Computed values

We ran GGA-PBEsol on rock-salt MgS [Fm-3m] and found that its energy relative to the P42/mnm structure is -98.19 meV/atom.